Computed values

- Sr2RhHfO6 (P21/c, No. 14): DFT-r2SCAN formation enthalpy -2.8 eV/atom